Simulation summary

WSO₆ (space group R3̄, #148) by DFT (LDA) (remark: doubtful: the cell and its end members may not have kept one structure) → mixing energy relative to WO₃ and SO₃ in the R3̄c structure -71.34 meV atom⁻¹